{"compound": "Si2GeO6", "space_group": "C222", "system": "-2.4% biaxial strain in the (001) plane, other dimensions held", "method": "PBE", "mean in-plane stress σ_∥ (positive = tensile) [GPa]": -6.090}
{"compound": "Co2NiP2O8", "space_group": "P21/c", "method": "r2SCAN", "net spin moment [μB per atom]": 0.00}
{"compound": "CuCoLa2Sb4", "space_group": "P-4m2", "method": "PET-OMat-S (machine-learned potential)", "bulk elastic modulus [GPa]": 65}
{"compound": "TiGeO4", "space_group": "Cmmm", "system": "-0.5% (010) biaxial strain", "method": "PBEsol", "strain-induced change in total energy [meV atom⁻¹]": 1.189, "mean in-plane stress σ_∥ (positive = tensile) [GPa]": -3.338}